Calculated properties

Q: What does unimolecular rate theory on PBE0-D3(BJ) give for gaseous cyclo[C(CH2CH3)(SiCl3)CHCHCHCH] (10 Pa in N2 carrier gas at 100 Pa) (remark: the same calculation in ωB97M-V missed its lab check on main-group rates; faster routes may be missing)?
A: The decadic logarithm of the maximum total rate coefficient for single-step unimolecular decomposition in s⁻¹ at 400 °C is -0.9.

Q: What does unimolecular rate theory on PBE0-D3(BJ) give for gaseous Ru(Me-amd)2(CO)2 (10 Pa in 100 Pa of N2, Me-amd: N,N'-dimethylacetamidinate) (remark: the same calculation in ωB97M-V missed its lab check on main-group rates)?
A: The decadic logarithm of the maximum total rate coefficient for single-step unimolecular decomposition in s⁻¹ at 100 °C is -7.4, the decadic logarithm of the maximum total rate coefficient for single-step unimolecular decomposition in s⁻¹ at 200 °C is -1.7, the decadic logarithm of the maximum total rate coefficient for single-step unimolecular decomposition in s⁻¹ at 300 °C is 1.6 and the decadic logarithm of the maximum total rate coefficient for single-step unimolecular decomposition in s⁻¹ at 400 °C is 4.0.